free pair of neutral copper and platinum atoms, zero of energy at infinitely separated atoms, lowest electronic state obtained; scalar-relativistic PBE0 (remark: not checked against measurements; lacks spin-orbit coupling, which matters here); interaction energy (1.6 Å apart) 7.448 eV; interaction energy (1.8 Å apart) 0.934 eV; interaction energy (2 Å apart) -1.494 eV; interaction energy (2.2 Å apart) -2.225 eV